{"formula": "Fd-3m MgCu2(110) on Pm-3m BaSnO3(100), fit 3", "xc": "r2SCAN+rVV10", "shortest distance across [Å]": 2.01, "interface dipole [eV]": 0.114}
{"formula": "hexagonal Co (0001)/cubic BAs (111)B interface", "xc": "r2SCAN+rVV10", "shortest distance across [Å]": 1.96, "interface dipole [eV]": 0.206}